Relaxed structures from a DFT study of Ru on Al's site in GaAlSb2 (P-4m2)

They can include metastable forms and reference structures, such as a clean host or a free molecule. Learned potentials proposed many of the starting structures, and made any amorphous part.

A periodic cell (Al11Ga12RuSb24, charge -1), relaxed in r2SCAN+rVV10:
48
Lattice="-4.3383 -8.6766 -6.1288 4.3383 -8.6766 6.1288 -8.6766 4.3383 6.1288" pbc="T T T"
Ga -4.357 -8.636 -6.061
Al -6.689 -6.491 -3.035
Sb -2.163 -8.464 -1.714
Sb -2.192 -4.561 -1.715
Sb -2.163 -12.991 -1.511
Sb -6.514 -8.673 -1.534
Sb -6.548 -4.317 -1.501
Ga -0.061 -8.651 -0.083
Ga -4.278 -8.643 -0.076
Ga -4.29 -4.381 -0.081
Ga -0.068 -4.381 -0.097
Ga -8.657 -8.693 0.03
Ga -0.013 -13.049 0.07
Ga -8.675 -4.292 0.106
Sb -4.215 -2.188 1.449
Sb -4.351 -10.816 1.49
Sb -0.048 -10.82 1.495
Sb -4.349 -6.511 1.515
Sb -0.005 -6.513 1.51
Sb 0.04 -2.201 1.469
Sb -8.633 -6.523 1.552
Sb -0.125 -15.183 1.697
Sb -8.543 -2.17 1.725
Ru -10.847 -2.17 2.798
Al -10.828 -6.464 3.046
Al -2.1 -2.156 3.04
Al 2.112 -10.887 3.056
Al -6.487 -10.833 3.096
Al -2.201 -10.842 3.063
Al -6.478 -6.524 3.118
Al -2.174 -6.508 3.053
Al 2.149 -6.503 3.067
Al -6.294 -2.18 3.071
Sb -2.195 -8.676 4.612
Sb 2.17 -8.688 4.615
Sb -6.478 -4.332 4.622
Sb -2.167 -4.328 4.584
Sb -6.479 -0.018 4.618
Sb -6.505 -12.984 4.675
Sb -6.496 -8.693 4.68
Ga -0.011 -8.668 6.119
Ga -0.012 -4.325 6.126
Ga -4.321 -8.722 6.231
Ga -4.319 -4.342 6.151
Sb -0.12 -6.499 7.644
Sb -4.368 -6.501 7.69
Sb -4.329 -2.18 7.689
Al -2.227 -6.49 9.263

A periodic cell (Al11Ga12RuSb24, charge -1, atomic moments summing to 1.4 μB), relaxed in r2SCAN+rVV10:
48
Lattice="-4.3383 -8.6766 -6.1288 4.3383 -8.6766 6.1288 -8.6766 4.3383 6.1288" pbc="T T T"
Al -2.174 -10.769 -3.069
Al -6.491 -6.507 -3.088
Sb -2.181 -12.98 -1.542
Sb -6.501 -8.658 -1.519
Sb -2.175 -8.543 -1.537
Sb -2.177 -4.476 -1.545
Sb -6.495 -4.348 -1.524
Ga -0.001 -17.325 0.003
Ga -0.015 -13.045 -0.004
Ga -8.68 -8.662 -0.002
Ga -4.32 -8.681 0.012
Ga -0.032 -8.683 0.005
Ga -8.659 -4.305 0.008
Ga -4.317 -4.336 0.005
Ga -0.025 -4.325 -0.009
Sb -4.34 -10.86 1.531
Sb -0.001 -10.873 1.51
Sb -8.676 -6.488 1.522
Sb -4.357 -6.504 1.538
Sb 0.01 -6.501 1.523
Sb -4.329 -2.158 1.529
Sb -0.005 -2.144 1.515
Sb 0.062 -15.179 1.573
Sb -8.734 -2.166 1.58
Ru -10.848 -2.172 3.047
Al -6.517 -2.162 3.047
Al -2.159 -10.861 3.066
Al -6.508 -10.85 3.077
Al -6.517 -6.499 3.086
Al -2.167 -6.496 3.054
Al 2.163 -6.505 3.068
Al -2.163 -2.149 3.075
Sb -6.502 -13.022 4.61
Sb -6.508 -8.678 4.609
Sb -2.159 -8.674 4.581
Sb 2.179 -8.713 4.589
Sb -6.525 -4.321 4.612
Sb -2.179 -4.332 4.603
Sb -6.514 0.001 4.603
Ga -4.319 -8.717 6.126
Ga 0.008 -8.685 6.117
Ga -4.354 -4.338 6.136
Ga -0.005 -4.341 6.125
Sb -4.338 -6.528 7.639
Sb -0.001 -6.518 7.643
Sb -4.338 -2.162 7.654
Al -6.508 -6.587 9.183
Al -2.172 -6.511 9.191

A periodic cell (Al11Ga12RuSb24, charge -3), relaxed in r2SCAN+rVV10:
48
Lattice="-4.3383 -8.6766 -6.1288 4.3383 -8.6766 6.1288 -8.6766 4.3383 6.1288" pbc="T T T"
Al -6.5 -6.518 -3.115
Al -2.166 -10.695 -3.041
Sb -2.232 -12.944 -1.582
Sb -2.116 -8.434 -1.564
Sb -2.201 -4.594 -1.596
Sb -6.462 -8.641 -1.491
Sb -6.46 -4.377 -1.526
Ga -0.012 -17.274 0.031
Ga -0.079 -13.072 -0.018
Ga -8.675 -8.656 -0.005
Ga -4.23 -8.693 0.018
Ga -0.044 -8.705 0.028
Ga -8.617 -4.296 0.012
Ga -4.27 -4.302 0.012
Ga -0.099 -4.293 -0.016
Sb 0.001 -10.911 1.506
Sb -8.667 -6.49 1.538
Sb -4.351 -6.491 1.535
Sb 0.034 -6.487 1.499
Sb 0.02 -2.109 1.517
Sb 0.05 -15.145 1.582
Sb -4.356 -10.882 1.561
Sb -8.718 -2.191 1.603
Sb -4.303 -2.114 1.55
Al -2.145 -6.487 3.03
Ru -10.851 -2.191 2.957
Al -6.503 -2.141 3.039
Al 2.141 -10.994 3.084
Al -6.517 -10.877 3.103
Al -2.151 -10.892 3.067
Al -6.499 -6.514 3.102
Al 2.149 -6.5 3.078
Al -2.133 -2.113 3.082
Sb -2.155 -8.668 4.549
Sb -6.501 -13.046 4.64
Sb -6.526 -8.696 4.63
Sb 2.194 -8.729 4.569
Sb -6.537 -4.313 4.607
Sb -2.194 -4.324 4.595
Sb -6.542 0.005 4.627
Ga -4.304 -8.768 6.13
Ga 0.012 -8.672 6.099
Ga -4.375 -4.352 6.137
Ga -0.03 -4.338 6.131
Sb -4.376 -6.552 7.635
Sb -0.038 -6.517 7.644
Sb -4.343 -2.167 7.661
Al -2.212 -6.517 9.196

A periodic cell (Al11Ga12RuSb24, charge -3, atomic moments summing to 1.4 μB), relaxed in r2SCAN+rVV10:
48
Lattice="-4.3383 -8.6766 -6.1288 4.3383 -8.6766 6.1288 -8.6766 4.3383 6.1288" pbc="T T T"
Al -6.552 -6.511 -3.098
Al -2.164 -10.775 -3.006
Sb -2.147 -8.492 -1.653
Sb -2.155 -4.517 -1.66
Sb -2.195 -13.002 -1.538
Sb -6.483 -8.652 -1.501
Sb -6.472 -4.362 -1.525
Ga -0.039 -17.304 0.038
Ga -0.041 -13.089 0.035
Ga -8.672 -8.652 0.008
Ga -4.234 -8.691 -0.029
Ga -0.081 -8.71 -0.033
Ga -8.623 -4.288 0.047
Ga -4.235 -4.325 -0.044
Ga -0.088 -4.29 -0.028
Sb -4.361 -10.863 1.538
Sb -0.013 -10.885 1.513
Sb -4.343 -6.502 1.508
Sb 0.014 -6.499 1.468
Sb -4.278 -2.147 1.518
Sb 0.042 -2.137 1.533
Sb -0.003 -15.198 1.605
Sb -8.67 -6.496 1.557
Sb -8.651 -2.176 1.63
Ru -10.842 -2.166 2.905
Al -2.148 -6.496 3.023
Al -6.437 -2.147 3.05
Al -6.511 -10.861 3.108
Al -2.17 -10.88 3.063
Al 2.113 -10.91 3.113
Al -6.486 -6.515 3.095
Al 2.136 -6.501 3.058
Al -2.126 -2.124 3.07
Sb -6.507 -8.687 4.65
Sb -2.166 -8.669 4.56
Sb 2.155 -8.685 4.578
Sb -6.52 -4.318 4.609
Sb -2.184 -4.328 4.588
Sb -6.525 0.003 4.627
Sb -6.508 -13.02 4.662
Ga -0.007 -8.668 6.114
Ga -4.356 -4.352 6.143
Ga -0.022 -4.347 6.133
Ga -4.298 -8.742 6.175
Sb -4.393 -6.524 7.67
Sb -0.077 -6.514 7.659
Sb -4.338 -2.165 7.665
Al -2.228 -6.498 9.226

A periodic cell (Al11Ga12RuSb24, charge -2, atomic moments summing to 0.7 μB), relaxed in r2SCAN+rVV10:
48
Lattice="-4.3383 -8.6766 -6.1288 4.3383 -8.6766 6.1288 -8.6766 4.3383 6.1288" pbc="T T T"
Al -6.608 -6.502 -3.07
Al -2.165 -10.732 -3.05
Sb -2.183 -4.576 -1.659
Sb -2.154 -8.434 -1.616
Sb -2.196 -12.959 -1.548
Sb -6.492 -8.655 -1.506
Sb -6.511 -4.343 -1.508
Ga -0.078 -4.332 -0.051
Ga -0.026 -17.292 0.047
Ga -0.049 -13.055 0.027
Ga -8.668 -8.654 0.02
Ga -4.26 -8.679 -0.014
Ga -0.063 -8.675 -0.014
Ga -4.275 -4.355 -0.041
Ga -8.649 -4.273 0.07
Sb -4.357 -10.854 1.538
Sb -0.023 -10.863 1.509
Sb -4.356 -6.505 1.531
Sb 0.017 -6.492 1.51
Sb -4.257 -2.163 1.492
Sb 0.03 -2.149 1.497
Sb -0.068 -15.157 1.625
Sb -8.653 -6.487 1.557
Sb -8.622 -2.143 1.659
Ru -10.863 -2.181 2.868
Al -2.16 -6.488 3.039
Al -2.176 -10.863 3.069
Al 2.126 -10.937 3.077
Al -6.504 -10.844 3.111
Al -6.49 -6.512 3.123
Al 2.15 -6.493 3.076
Al -6.395 -2.155 3.055
Al -2.12 -2.134 3.064
Sb -2.166 -8.662 4.571
Sb 2.175 -8.702 4.592
Sb -6.515 -4.313 4.624
Sb -2.185 -4.322 4.595
Sb -6.507 0 4.624
Sb -6.507 -13.004 4.666
Sb -6.505 -8.686 4.669
Ga -0.001 -8.671 6.112
Ga -0.019 -4.329 6.127
Ga -4.293 -8.722 6.176
Ga -4.351 -4.334 6.153
Sb -0.085 -6.506 7.646
Sb -4.373 -6.513 7.67
Sb -4.334 -2.157 7.68
Al -2.221 -6.493 9.236

A periodic cell (Al11Ga12RuSb24, charge -2, atomic moments summing to 2.1 μB), relaxed in r2SCAN+rVV10:
48
Lattice="-4.3383 -8.6766 -6.1288 4.3383 -8.6766 6.1288 -8.6766 4.3383 6.1288" pbc="T T T"
Al -6.47 -6.507 -3.098
Al -2.175 -10.821 -3.032
Ru -2.163 -6.501 -3.048
Sb -2.172 -8.61 -1.579
Sb -2.159 -4.395 -1.578
Sb -2.184 -13.02 -1.537
Sb -6.493 -8.656 -1.516
Sb -6.48 -4.352 -1.528
Ga -0.022 -17.312 0.019
Ga -0.023 -13.081 0.016
Ga -8.676 -8.656 -0.003
Ga -4.289 -8.702 -0.004
Ga -0.056 -8.71 -0.016
Ga -8.643 -4.292 0.019
Ga -4.282 -4.321 -0.016
Ga -0.048 -4.29 -0.008
Sb -4.348 -10.868 1.54
Sb 0.006 -10.883 1.513
Sb -8.684 -6.492 1.529
Sb -4.341 -6.507 1.51
Sb 0.003 -6.5 1.48
Sb -4.338 -2.155 1.535
Sb 0.009 -2.138 1.535
Sb 0.094 -15.197 1.584
Sb -8.752 -2.166 1.587
Al -2.157 -6.498 3.037
Al 2.146 -6.506 3.048
Al -6.531 -2.153 3.046
Al -6.512 -10.855 3.091
Al -2.155 -10.866 3.062
Al 2.155 -10.866 3.086
Al -6.505 -6.504 3.068
Al -2.163 -2.141 3.072
Sb -6.508 -13.024 4.627
Sb -6.512 -8.671 4.612
Sb -2.16 -8.67 4.572
Sb 2.163 -8.674 4.588
Sb -6.526 -4.324 4.603
Sb -2.178 -4.332 4.594
Sb -6.522 0.007 4.611
Ga -4.316 -8.724 6.14
Ga -0.001 -8.678 6.122
Ga -0.009 -4.351 6.131
Ga -4.353 -4.344 6.132
Sb -4.354 -6.521 7.647
Sb -0.007 -6.519 7.657
Sb -4.336 -2.164 7.651
Al -2.183 -6.502 9.199

A periodic cell (Al23Ga24RuSb48, charge -2, atomic moments summing to 2 μB), relaxed in r2SCAN+rVV10:
96
Lattice="8.6766 0 -12.2576 4.3383 13.0149 -6.1288 8.6766 4.3383 12.2576" pbc="T T T"
Al 10.869 10.848 -15.318
Sb 10.848 8.673 -13.778
Sb 10.868 13.022 -13.779
Sb 15.18 13.079 -13.842
Ga 8.696 13.013 -12.267
Ga 13.071 12.991 -12.273
Ga 8.663 0.051 -12.232
Ga 8.665 4.285 -12.233
Ga 8.679 8.663 -12.245
Ga 13.017 8.659 -12.24
Sb 17.351 15.181 -10.761
Sb 8.76 2.174 -10.662
Sb 8.693 6.495 -10.73
Sb 13.003 6.488 -10.734
Sb 8.678 10.849 -10.729
Sb 13.013 10.831 -10.722
Al 6.537 2.163 -9.226
Ru 10.855 2.156 -9.191
Al 6.525 6.494 -9.189
Al 10.851 6.48 -9.159
Al 10.853 10.842 -9.186
Al 15.184 10.831 -9.186
Al 6.509 10.856 -9.18
Sb 6.524 4.323 -7.65
Sb 10.847 4.256 -7.722
Sb 10.851 13.021 -7.666
Sb 15.19 13.017 -7.656
Sb 6.516 8.674 -7.649
Sb 10.841 8.68 -7.649
Sb 15.181 8.665 -7.644
Sb 6.508 13.018 -7.63
Ga 8.734 4.35 -6.156
Ga 4.358 4.332 -6.131
Ga 12.954 4.356 -6.148
Ga 4.345 8.685 -6.12
Ga 8.684 8.69 -6.109
Ga 13.007 8.681 -6.121
Ga 13.015 13.027 -6.142
Ga 17.359 13.014 -6.132
Ga 8.694 13.076 -6.107
Sb 4.348 2.168 -4.6
Sb 8.689 2.172 -4.631
Sb 4.346 6.51 -4.601
Sb 8.681 6.515 -4.601
Sb 13.02 6.52 -4.594
Sb 4.356 10.861 -4.606
Sb 8.666 10.873 -4.606
Sb 13.006 10.864 -4.608
Sb 17.357 10.851 -4.598
Sb 13.03 15.193 -4.602
Sb 17.371 15.188 -4.601
Al 6.539 2.166 -3.081
Al 10.852 2.166 -3.086
Al 2.177 6.488 -3.052
Al 6.523 6.506 -3.06
Al 10.848 6.516 -3.06
Al 15.178 6.512 -3.056
Al 15.174 10.845 -3.07
Al 10.832 10.86 -3.064
Al 15.197 15.181 -3.066
Al 2.179 2.163 -3.05
Al 6.512 10.863 -3.031
Sb 2.173 4.332 -1.503
Sb 6.519 4.333 -1.539
Sb 10.852 4.334 -1.529
Sb 15.185 4.33 -1.535
Sb 6.5 8.668 -1.517
Sb 10.838 8.687 -1.518
Sb 15.18 8.686 -1.524
Sb 10.825 13.031 -1.52
Sb 15.184 13.014 -1.518
Ga 4.361 4.283 0.017
Ga 8.682 4.335 -0.01
Ga 13.021 4.34 -0.008
Ga 8.667 8.672 0.011
Ga 13.011 8.675 0
Ga 8.62 12.993 -0.023
Ga 12.996 13.011 -0.009
Sb 8.667 6.503 1.53
Sb 13.008 6.509 1.528
Sb 8.684 10.841 1.543
Sb 13.022 10.85 1.532
Sb 13.015 15.181 1.529
Sb 4.27 2.178 1.592
Al 6.489 2.172 3.035
Al 10.824 15.18 3.046
Al 6.491 6.488 3.068
Al 10.839 6.498 3.062
Al 10.851 10.829 3.074
Sb 6.487 4.327 4.615
Sb 10.845 4.336 4.615
Sb 10.852 8.664 4.62
Sb 10.854 13.014 4.603
Ga 8.661 4.335 6.126
Ga 8.675 8.669 6.138
Sb 8.681 6.505 7.666

A periodic cell (Al23Ga24RuSb48, charge -1, atomic moments summing to 1.4 μB), relaxed in r2SCAN+rVV10:
96
Lattice="8.6766 0 -12.2576 4.3383 13.0149 -6.1288 8.6766 4.3383 12.2576" pbc="T T T"
Al 10.863 10.854 -15.32
Sb 15.233 13.164 -13.894
Sb 10.85 8.677 -13.782
Sb 10.86 13.032 -13.79
Ga 8.684 8.668 -12.252
Ga 13.019 8.671 -12.252
Ga 13.075 13.053 -12.318
Ga 8.666 4.307 -12.242
Sb 13.031 10.867 -10.769
Sb 8.72 2.156 -10.691
Sb 8.683 6.494 -10.733
Sb 13.002 6.491 -10.734
Sb 8.68 10.847 -10.739
Sb 17.353 15.183 -10.75
Ru 10.841 2.224 -9.243
Al 10.842 6.448 -9.171
Al 6.515 6.502 -9.19
Al 10.866 10.835 -9.217
Al 15.184 10.845 -9.202
Al 6.511 10.853 -9.19
Sb 10.824 4.235 -7.656
Sb 6.517 4.332 -7.654
Sb 6.51 8.676 -7.653
Sb 10.849 8.656 -7.668
Sb 15.181 8.675 -7.657
Sb 10.866 13.001 -7.677
Sb 15.194 13.015 -7.658
Sb 6.506 13.014 -7.645
Ga 4.351 0.003 -6.139
Ga 4.349 4.334 -6.134
Ga 8.686 4.365 -6.12
Ga 12.975 4.35 -6.134
Ga 4.346 8.679 -6.119
Ga 8.683 8.674 -6.131
Ga 13.01 8.676 -6.132
Ga 8.7 13.017 -6.147
Ga 13.024 13.019 -6.139
Ga 17.359 13.011 -6.128
Sb 4.341 2.167 -4.606
Sb 8.678 2.177 -4.619
Sb 4.338 6.502 -4.602
Sb 8.663 6.523 -4.583
Sb 13.012 6.518 -4.6
Sb 8.684 10.845 -4.623
Sb 13.013 10.85 -4.614
Sb 17.356 10.84 -4.602
Sb 4.347 10.862 -4.617
Sb 13.028 15.183 -4.605
Sb 17.367 15.182 -4.605
Al 2.17 2.164 -3.059
Al 6.517 2.17 -3.068
Al 10.848 2.169 -3.078
Al 2.172 6.497 -3.052
Al 10.843 6.516 -3.06
Al 15.176 6.512 -3.064
Al 15.18 10.844 -3.068
Al 6.518 10.898 -3.074
Al 10.843 10.854 -3.068
Al 10.847 15.17 -3.073
Al 15.195 15.183 -3.065
Al 6.495 6.512 -3.04
Sb 2.163 4.328 -1.51
Sb 6.481 4.328 -1.5
Sb 10.84 4.336 -1.529
Sb 15.171 4.334 -1.539
Sb 6.504 8.708 -1.529
Sb 10.838 8.685 -1.522
Sb 15.18 8.678 -1.522
Sb 10.857 13.014 -1.515
Sb 15.191 13.011 -1.522
Ga 8.671 4.332 -0.004
Ga 13.011 4.337 -0.006
Ga 17.336 4.374 -0.001
Ga 8.67 8.676 0.003
Ga 13.008 8.673 -0.002
Ga 8.656 13.019 -0.027
Ga 13.022 13.007 0.003
Ga 4.309 4.272 0.056
Sb 8.66 6.502 1.523
Sb 12.997 6.505 1.519
Sb 8.678 10.85 1.517
Sb 13.02 10.84 1.528
Sb 13.016 15.179 1.523
Sb 4.288 2.083 1.598
Al 15.186 6.514 3.035
Al 6.492 6.494 3.069
Al 10.832 6.506 3.062
Al 10.846 10.846 3.063
Al 10.836 15.179 3.055
Sb 6.487 4.323 4.608
Sb 10.843 4.337 4.606
Sb 10.847 8.676 4.606
Sb 10.853 13.014 4.608
Ga 8.663 4.333 6.123
Ga 8.674 8.672 6.128
Sb 8.674 6.502 7.654

A periodic cell (Al23Ga24RuSb48, charge +1), relaxed in r2SCAN+rVV10:
96
Lattice="8.6766 0 -12.2576 4.3383 13.0149 -6.1288 8.6766 4.3383 12.2576" pbc="T T T"
Sb 10.847 8.678 -13.786
Sb 10.838 13.01 -13.78
Sb 15.191 13.108 -13.837
Ga 8.7 4.346 -12.255
Ga 13.017 8.689 -12.272
Ga 13.004 13.043 -12.268
Sb 8.776 2.169 -10.676
Sb 8.672 6.512 -10.742
Sb 13.028 6.519 -10.739
Sb 8.678 10.841 -10.736
Sb 13.023 10.86 -10.746
Sb 17.362 15.188 -10.72
Al 6.532 2.169 -9.169
Ru 10.844 2.172 -9.191
Al 10.848 6.492 -9.224
Al 10.842 10.841 -9.195
Al 15.184 10.85 -9.195
Al 15.187 15.182 -9.186
Sb 10.842 4.247 -7.711
Sb 6.498 4.345 -7.655
Sb 6.506 8.677 -7.656
Sb 10.853 8.653 -7.654
Sb 15.191 8.677 -7.66
Sb 6.506 13.014 -7.662
Sb 10.839 13.014 -7.634
Sb 15.181 13.014 -7.649
Ga 8.657 4.315 -6.139
Ga 13.024 4.313 -6.143
Ga 8.675 8.666 -6.14
Ga 13.024 8.67 -6.136
Ga 4.362 13.004 -6.118
Ga 8.65 13.001 -6.117
Ga 13.017 13.001 -6.12
Ga 17.351 13.013 -6.128
Sb 4.334 2.171 -4.613
Sb 8.672 2.17 -4.593
Sb 4.34 6.508 -4.608
Sb 8.687 6.495 -4.617
Sb 13.005 6.495 -4.625
Sb 4.33 10.836 -4.606
Sb 8.685 10.831 -4.605
Sb 13.025 10.828 -4.6
Sb 17.353 10.843 -4.61
Sb 12.985 15.177 -4.613
Sb 17.335 15.177 -4.604
Al 6.492 2.168 -3.057
Al 6.505 6.506 -3.068
Al 10.849 6.496 -3.067
Al 15.183 6.494 -3.078
Al 10.854 10.836 -3.065
Al 15.197 10.833 -3.055
Al 6.507 10.861 -3.088
Al 19.521 10.855 -3.073
Al 15.161 15.183 -3.064
Al 19.51 15.184 -3.069
Sb 2.171 4.342 -1.534
Sb 6.501 4.334 -1.504
Sb 10.851 4.334 -1.518
Sb 15.191 4.352 -1.504
Sb 6.519 8.693 -1.527
Sb 10.854 8.667 -1.53
Sb 15.19 8.652 -1.516
Sb 10.854 13.006 -1.526
Sb 15.181 13.011 -1.529
Ga 4.312 4.349 0.012
Ga 8.681 4.337 0.004
Ga 13.018 4.332 0.009
Ga 8.689 8.672 -0.005
Ga 13.02 8.674 0
Ga 8.694 13.039 -0.006
Ga 13.023 13.011 0.003
Ga 17.355 13.021 -0.014
Ga 17.345 17.35 0.005
Sb 8.697 6.507 1.523
Sb 13.05 6.506 1.519
Sb 8.664 10.849 1.504
Sb 13.012 10.844 1.52
Sb 13.014 15.18 1.521
Sb 4.246 2.165 1.586
Al 10.84 10.856 3.05
Al 6.49 2.168 3.089
Al 6.524 6.511 3.059
Al 10.872 6.508 3.063
Al 15.181 10.849 3.059
Al 10.864 15.191 3.081
Al 15.184 15.177 3.059
Sb 6.517 4.344 4.604
Sb 10.845 4.339 4.602
Sb 10.841 8.682 4.591
Sb 10.842 13.014 4.604
Ga 8.685 4.335 6.134
Ga 8.68 8.677 6.124
Ga 13.002 8.68 6.126
Ga 13.015 13.008 6.119
Sb 8.676 6.507 7.644
Al 10.842 6.508 9.187

A periodic cell (Al23Ga24RuSb48, charge -2, atomic moments summing to 2.1 μB), relaxed in r2SCAN+rVV10:
96
Lattice="8.6766 0 -12.2576 4.3383 13.0149 -6.1288 8.6766 4.3383 12.2576" pbc="T T T"
Al 10.871 10.85 -15.317
Sb 15.183 13.083 -13.851
Sb 10.85 8.676 -13.773
Sb 10.87 13.023 -13.78
Ga 8.698 13.015 -12.265
Ga 13.074 12.992 -12.278
Ga 8.665 0.051 -12.235
Ga 8.669 4.284 -12.23
Ga 8.68 8.663 -12.241
Ga 13.021 8.659 -12.237
Sb 17.349 15.179 -10.764
Sb 8.756 2.165 -10.667
Sb 8.693 6.488 -10.732
Sb 12.999 6.48 -10.737
Sb 8.679 10.847 -10.731
Sb 13.013 10.834 -10.727
Al 6.535 2.167 -9.224
Ru 10.848 2.169 -9.189
Al 6.524 6.501 -9.188
Al 10.849 6.487 -9.157
Al 10.854 10.845 -9.188
Al 15.185 10.832 -9.19
Al 6.51 10.857 -9.179
Sb 6.528 4.327 -7.653
Sb 10.845 4.266 -7.718
Sb 10.855 13.016 -7.667
Sb 15.193 13.015 -7.66
Sb 6.517 8.676 -7.646
Sb 10.84 8.685 -7.647
Sb 15.18 8.668 -7.642
Sb 6.512 13.017 -7.63
Ga 8.731 4.354 -6.151
Ga 4.362 4.331 -6.13
Ga 12.957 4.357 -6.149
Ga 4.348 8.685 -6.116
Ga 8.684 8.691 -6.106
Ga 13.005 8.68 -6.117
Ga 13.02 13.027 -6.142
Ga 17.361 13.013 -6.13
Ga 8.699 13.073 -6.111
Sb 4.35 2.165 -4.599
Sb 8.684 2.165 -4.635
Sb 4.343 6.503 -4.603
Sb 8.673 6.515 -4.599
Sb 13.02 6.514 -4.593
Sb 17.358 10.845 -4.599
Sb 4.357 10.86 -4.608
Sb 8.664 10.872 -4.609
Sb 13.007 10.862 -4.61
Sb 13.027 15.187 -4.601
Sb 17.373 15.184 -4.603
Al 6.538 2.168 -3.075
Al 10.848 2.168 -3.088
Al 6.517 6.507 -3.058
Al 10.845 6.522 -3.062
Al 15.179 6.514 -3.052
Al 10.83 10.863 -3.066
Al 15.175 10.851 -3.068
Al 15.197 15.184 -3.067
Al 2.18 2.166 -3.047
Al 2.177 6.495 -3.049
Al 6.512 10.864 -3.031
Sb 2.173 4.334 -1.504
Sb 6.515 4.335 -1.535
Sb 10.852 4.337 -1.535
Sb 15.184 4.328 -1.533
Sb 6.502 8.668 -1.519
Sb 10.836 8.69 -1.517
Sb 15.185 8.689 -1.523
Sb 10.825 13.028 -1.52
Sb 15.186 13.017 -1.517
Ga 4.358 4.278 0.019
Ga 8.684 4.332 -0.011
Ga 13.019 4.34 -0.008
Ga 8.666 8.671 0.013
Ga 13.012 8.672 -0.001
Ga 8.619 12.993 -0.023
Ga 12.998 13.011 -0.008
Sb 8.665 6.496 1.528
Sb 13.007 6.503 1.529
Sb 8.685 10.837 1.538
Sb 13.022 10.843 1.529
Sb 13.016 15.178 1.528
Sb 4.264 2.167 1.59
Al 6.485 2.171 3.033
Al 10.824 15.182 3.047
Al 6.487 6.493 3.068
Al 10.837 6.501 3.065
Al 10.851 10.835 3.074
Sb 6.488 4.326 4.611
Sb 10.848 4.335 4.615
Sb 10.854 8.668 4.619
Sb 10.856 13.016 4.606
Ga 8.66 4.334 6.127
Ga 8.676 8.667 6.139
Sb 8.681 6.5 7.667

A periodic cell (Al23Ga24RuSb48, atomic moments summing to 0.7 μB), relaxed in r2SCAN+rVV10:
96
Lattice="8.6766 0 -12.2576 4.3383 13.0149 -6.1288 8.6766 4.3383 12.2576" pbc="T T T"
Al 10.836 6.501 -15.299
Al 10.849 10.85 -15.318
Sb 15.199 13.166 -13.886
Sb 10.842 8.681 -13.775
Sb 10.834 13.02 -13.778
Ga 13.019 8.682 -12.266
Ga 13.039 13.051 -12.307
Ga 8.682 0.036 -12.211
Ga 8.665 4.324 -12.234
Sb 13.022 10.869 -10.764
Sb 8.656 6.513 -10.742
Sb 13.011 6.51 -10.739
Sb 8.666 10.847 -10.723
Sb 17.363 15.188 -10.739
Sb 8.651 2.191 -10.62
Ru 10.849 2.175 -9.31
Al 10.832 6.462 -9.219
Al 10.852 10.838 -9.207
Al 15.185 10.848 -9.214
Al 6.499 10.859 -9.172
Al 15.184 15.179 -9.211
Sb 10.813 4.192 -7.755
Sb 10.847 8.645 -7.672
Sb 15.186 8.68 -7.666
Sb 10.848 13.01 -7.651
Sb 15.192 13.011 -7.666
Sb 6.478 4.344 -7.646
Sb 6.501 8.679 -7.649
Sb 6.504 13.029 -7.624
Ga 8.671 4.319 -6.163
Ga 12.982 4.301 -6.189
Ga 4.332 0 -6.118
Ga 4.334 8.677 -6.123
Ga 8.679 8.665 -6.141
Ga 13.016 8.67 -6.147
Ga 8.681 13.018 -6.108
Ga 13.028 13.007 -6.141
Ga 17.353 13.009 -6.128
Sb 13.001 6.483 -4.651
Sb 4.327 2.174 -4.602
Sb 8.668 2.171 -4.614
Sb 4.324 6.512 -4.591
Sb 8.674 6.491 -4.625
Sb 8.687 10.832 -4.616
Sb 13.019 10.835 -4.615
Sb 17.353 10.842 -4.6
Sb 4.338 10.851 -4.603
Sb 13.056 15.182 -4.631
Sb 17.365 15.181 -4.61
Al 2.161 2.17 -3.053
Al 6.501 2.169 -3.065
Al 6.503 6.509 -3.066
Al 10.847 6.5 -3.09
Al 15.164 6.493 -3.086
Al 10.852 10.847 -3.072
Al 15.184 10.839 -3.061
Al 6.516 10.889 -3.082
Al 10.921 15.177 -3.06
Al 15.202 15.187 -3.067
Sb 2.161 4.328 -1.497
Sb 6.494 4.334 -1.509
Sb 10.851 4.335 -1.545
Sb 15.191 4.354 -1.505
Sb 6.512 8.704 -1.537
Sb 10.845 8.67 -1.547
Sb 15.177 8.656 -1.529
Sb 10.866 13.012 -1.522
Sb 15.181 13.016 -1.528
Ga 4.324 4.312 0.041
Ga 8.686 4.341 -0.016
Ga 13.008 4.334 -0.005
Ga 8.682 8.676 -0.014
Ga 13.004 8.674 -0.012
Ga 8.67 13.042 -0.039
Ga 13.024 13.011 0.011
Ga 17.346 13.024 -0.001
Sb 8.66 6.508 1.512
Sb 12.968 6.507 1.508
Sb 13.007 10.838 1.522
Sb 8.669 10.858 1.489
Sb 13.014 15.184 1.531
Sb 4.362 2.144 1.619
Al 6.499 6.503 3.062
Al 10.818 6.507 3.065
Al 15.102 6.514 3.08
Al 15.171 10.847 3.068
Al 10.832 10.853 3.051
Al 10.85 15.195 3.078
Sb 6.514 4.332 4.599
Sb 10.842 4.339 4.608
Sb 10.833 8.682 4.598
Sb 10.843 13.015 4.605
Ga 8.675 4.337 6.137
Ga 8.671 8.677 6.128
Ga 12.993 8.686 6.139
Sb 8.672 6.508 7.654
